At the vdW-DF-cx level, the (110) surface of zinc-blende CdS in F-43m (16.8 Å film) (remark: doubtful: it includes the strain energy of another functional's geometry) shows a γ_surf of 0.52 J/m^2.
According to MACE-MPA-0 (machine-learned potential), the hexagonal lithium peroxide(11-20) surface in P63/mmc (4.7 Å thin film) has a γ_surf of 0.88 J/m^2.
At the DFT-LDA level, the (10-10) surface of hexagonal InGaO3 in P63/mmc (5.7 Å film) shows a γ_surf of 1.08 J/m^2.
In the lab, NaCl (Fm-3m) shows a surface energy of 0.3 J/m² (single crystal). At the GGA-PBEsol level, the rock salt sodium chloride(110) surface (11.9 Å thin film) shows a γ_surf of 0.35 J/m^2.